- potassium zirconium fluoride (KZrF5) [Immm, no. 71], (001) facet, slab thickness = 4.6 Å: GGA-PBEsol calculated direct band gap 5.800 eV